Compound  Space group  System  expt.  Method  Remark  Result
Sc3ZrO6  P21/m, No. 11  N_O center (site 2 of 6), sublattice concentration 1/24  -  DFT (PBEsol)  -  substitution energy 2.90 eV
orthorhombic LaFeO3  -  Zr_La center, sublattice concentration 1/8  -  DFT (PBEsol)  -  D(E) averaged from about 0.4 eV below to about 0.4 eV above E_F 0.545 states/eV per atom; spin polarization near the Fermi level -66.42 %; total magnetic moment per cell 24.62 μB; largest local magnetic moment (spin contribution) 2.958 μB
CuAuSn  F-43m  (110) surface, 4.3 Å film  -  DFT (PBEsol)  doubtful  D(E) averaged from about 0.2 eV below to about 0.2 eV above E_F 0.743 states/eV per atom
Ni4Cu5  I4/mmm  (110) surface, 10.5 Å film  -  hybrid DFT (HSE06)  doubtful: the cells may be in different spin or electronic states, so their differences needn't come from the stated change  net magnetic moment μ 0.41 Bohr magnetons per atom
PtCu4  I4/mmm  (110) surface, 3.9 Å film  -  hybrid DFT (HSE06)  doubtful  D(E) averaged from about 0.2 eV below to about 0.2 eV above E_F 0.259 states/eV per atom
SrIr2GaSn  P4/nmm, No. 129  neutral V_Ir center (4-fold site), cell size N_atoms = 30  -  DFT-LDA  -  D(E) averaged from about 0.4 eV below to about 0.4 eV above E_F 0.502 states/eV per atom
Sc3SiSe2  C2/c, No. 15  -  -  DFT (PBEsol)  -  D(E) averaged from about 0.4 eV below to about 0.4 eV above E_F 0.334 states/eV per atom; arithmetic mean of the Voigt and Reuss shear moduli 56.17 GPa; E_VRH 138.5 GPa; Poisson's ratio (Hill) 0.233; polycrystalline longitudinal elastic wave velocity v_l 5.988 km s⁻¹; v_t (polycrystal) 3.531 km s⁻¹
Ba3SiO5  I4/mcm, No. 140  Be_Si center, sublattice concentration 1/4  -  DSH  doubtful  calculated maximum bandgap in the neighbourhood of the Fermi energy 3.643 eV
Zr2NbIn  P4/mmm, No. 123  (110) surface plane, 12.4 Å thick  -  HSE12s+SOC  -  electron work function 4.29 eV
Cd2ZnS3  P63mc, No. 186  (10-10) surface plane, 10.4 Å thick  -  DFT (r2SCAN)  -  electron affinity (EA) 4.13 eV
Au3In4  I-43d, No. 220  neutral V_In center, Au-rich environment, 28 atoms per supercell  -  hybrid DFT (HSE06)  doubtful: it includes the strain energy of another functional's geometry  energy of formation 0.47 eV
Pd6Ge2S  P-62m, No. 189  -  -  DFT (r2SCAN)  -  unit-cell parameter a 6.875 Å; unit-cell parameter c 3.286 Å; mass density 10.07 g cm⁻³; mean nearest-neighbor separation 2.540 Å; minimum atomic pair distance r_min 2.481 Å
MgZrSb  -  thin film exposing the (100) face, ≈11-Å-thick layer, indices in the ordered crystal's lattice basis  -  hybrid DFT (HSE06)  -  D(E) averaged from about 0.2 eV below to about 0.2 eV above E_F 0.322 states/eV per atom
Cr2Pt6B  Fm-3m  (111) surface, 4.6 Å film  -  optB86b-vdW+SOC  doubtful: it includes the strain energy of another functional's geometry  surface energy γ 1.82 J/m2
MgRh2Si  Fm-3m, No. 225  -  -  DFT (r2SCAN)  doubtful  D(E) averaged from about 0.4 eV below to about 0.4 eV above E_F 0.330 states/eV per atom
tetragonal YNbO4  I41/a, No. 88  (101) surface plane, 9.3 Å thick  -  hybrid DFT (HSE06)  -  surface energy γ 1.09 J/m2
MnBiO4  Cmmm, No. 65  (010) surface plane, 10.1 Å thick  -  PBEsol+DMFT  -  max. long-lived d moment (PM state) 3.067 μB; largest instantaneous d-electron local moment 3.243 μB
Ga2AsSb  P21, No. 4  -  -  DFT (PBEsol)  -  mean atomic volume 20.5 A^3/atom
CuHg2BS4  I-4, No. 82  -  -  DFT (r2SCAN)  -  mean atomic volume 19.2 A^3/atom
Sc2Mn2CSi2  I4/mmm, No. 139  -  -  PBEsol+DMFT  -  max. long-lived d moment (PM state) 1.457 μB; largest instantaneous d-electron local moment 2.411 μB; ratio of the quasiparticle effective mass to the band mass 2.343
AgPSe  Pnma, No. 62  (100) surface plane, 12.3 Å thick  -  MS-PBEl  doubtful: it includes the strain energy of another functional's geometry  surface energy γ 0.09 J/m2
PbSiO3  Pm-3m, No. 221  -  PbSiO3 (phase not stated): density = 6.49 g/cm³ (298 K)  DFT (r2SCAN)  -  unit-cell parameter a 3.712 Å; mass density 9.196 g cm⁻³; mean nearest-neighbor separation 2.010 Å; mean nearest-neighbour (NN) distance of silicon for a coordination number of 6 1.856 Å
NiTi2O5  Cmcm, No. 63  N_O center (next to 1 Ni and 3 Ti), sublattice concentration 1/30  -  hybrid DFT (HSE06)  -  calculated E_gap (HOMO-LUMO) 1.851 eV; total magnetic moment per cell 11 μB; largest local magnetic moment (spin contribution) 1.725 μB
LuCu2Si2  I4/mmm  neutral Si vacancy, 25-atom cell  -  r2SCAN+D3(BJ)-ATM  -  D(E) averaged from about 0.4 eV below to about 0.4 eV above E_F 0.275 states/eV per atom
Ba6PtNi  P-31c, No. 163  -  -  DFT (PBEsol)  -  calculated band gap 0.00 eV
Mg2RuPt9  P4/mmm, No. 123  Au_Pt center (site 3 of 4), sublattice concentration 1/18  -  DFT (r2SCAN)  -  substitution energy 0.40 eV
Ag2ZnSnS4  I-42m  W substituting for Sn, 1 in 4  -  DD-PBE0  doubtful: the moment doesn't fit the electron count, so bands are partly filled on this k-mesh  calculated E_gap (HOMO-LUMO) 0.000 eV; total magnetic moment per cell 1.75 μB; largest local magnetic moment (spin contribution) 0.998 μB
Nb8Mn  I4/mmm, No. 139  -  -  DFT (r2SCAN)  -  D(E) averaged from about 0.4 eV below to about 0.4 eV above E_F 1.097 states/eV per atom
TaNb6Mo2  C2/m, No. 12  (100) surface plane, 14.6 Å thick  -  HSEsol  -  electron work function 3.83 eV
SnSi6C4Ge3  P1  B substituting for Si (site 1 of 6), 1 in 18  -  DFT (r2SCAN)  -  unit-cell parameter a 3.450 Å; unit-cell edge length b 3.450 Å; unit-cell parameter c 20.59 Å; average nearest-neighbor distance at the 3-coordinate dopant site 1.947 Å; volume change per atom -1.772 %
Ir2MnTe6  C2/m, No. 12  (010) surface plane, 7.9 Å thick  -  DFT (r2SCAN)  -  D(E) averaged from about 0.2 eV below to about 0.2 eV above E_F 0.447 states/eV per atom; spin polarization near the Fermi level 21.16 %; largest local magnetic moment (spin contribution) 4.187 μB
Pb2O3  R-3, No. 148  Sb_Pb center (6-fold site), sublattice concentration 1/16  -  hybrid DFT (HSE06)  -  calculated maximum bandgap in the neighbourhood of the Fermi energy 1.691 eV; calculated E_gap (HOMO-LUMO) 0.000 eV